DFT results

DFT-HSE06 predicts that ordered Sn1.75Si0.25C in P3m1 has an electronic density of states near the Fermi level (within about 0.4 eV) of 0.235 states/eV per atom. WC predicts that AgAlS2 in Amm2 has an electronic density of states near the Fermi level (within about 0.4 eV) of 0.118 states/eV per atom. DFT-r2SCAN predicts that Sc5Hf3O8 in R-3m has an electronic density of states near the Fermi level (within about 0.4 eV) of 0.396 states/eV per atom. DFT-r2SCAN predicts that SrMnNiGe2 in F222 (I-4m2 site ordering) has an electronic density of states near the Fermi level (within about 0.4 eV) of 0.479 states/eV per atom, a spin polarization ratio near the Fermi energy of 24.15 % and a maximum local spin moment of 3.636 μB. SCAN predicts that MoAl5 in R-3c has an electronic density of states near the Fermi level (within about 0.4 eV) of 0.268 states/eV per atom. BEEF-vdW gives Ba2YFe3O8 in P4/mmm (-2.25% biaxial strain in the (100) plane) an electronic density of states near the Fermi level (within about 0.4 eV) of 0.423 states/eV per atom, a spin polarization ratio near the Fermi energy of -40.72 % and a maximum local spin moment of 3.593 μB. Experiment gives unstrained Ba2YFe3O8 (P4/mmm) an ordered moment of 3.8 μB (for Fe, 10 K, neutron diffraction). rVV10 gives C10Br22 in P-1 an electronic density of states near the Fermi level (within about 0.4 eV) of 0.146 states/eV per atom. HSE12s gives Fe3Co2PdNi6 in Pmm2 (remark: doubtful: the cell isn't fully relaxed) an electronic density of states near the Fermi level (within about 0.4 eV) of 0.333 states/eV per atom, a spin polarization ratio near the Fermi energy of -32.62 % and a maximum local spin moment of 3.640 μB. DFT-PBEsol gives SrSb2 in P21/m an electronic density of states near the Fermi level (within about 0.4 eV) of 0.295 states/eV per atom. DFT (LDA) predicts that SnTiSe4 in P-42c (P = 4.5 GPa) has an electronic density of states near the Fermi level (within about 0.4 eV) of 0.255 states/eV per atom. DFT-PBEsol gives Zr3Pb3C4Ge2 in Pmm2 an electronic density of states near the Fermi level (within about 0.4 eV) of 0.465 states/eV per atom. DFT-r2SCAN predicts that Nb2CoIrNi8 in P-4m2 (under uniaxial strain of +1.6% in the [100] direction, other dimensions fixed) has an electronic density of states near the Fermi level (within about 0.4 eV) of 0.758 states/eV per atom, a spin polarization ratio near the Fermi energy of -23.75 % and a maximum local spin moment of 1.845 μB.